Computed values

r2SCAN+U+rVV10 run on monoclinic MoReCl7 (P2/c, no. 13) finished: site magnetic moment (max.) = 2.14 Bohr magnetons, volume magnetization μ_0M = 0.00 T, lowest energy among non-FM spin configurations, referenced to FM = -30 meV per magnetic atom
r2SCAN run on rhombohedral ordered Cs0.6K0.4Au (R-3m, no. 166) finished: magnetization M = 0.00 Bohr magnetons per atom
r2SCAN+D4 run on (C3NSCl3)2(Cl2) (P-1) finished: volume = 21.1 Å^3/atom
r2SCAN run on orthorhombic VBeSi (Pnma, no. 62) finished: density = 4.45 g/cm^3, cohesive energy per atom = 4.74 eV/atom, density of states at the Fermi energy = 0.51 per eV per atom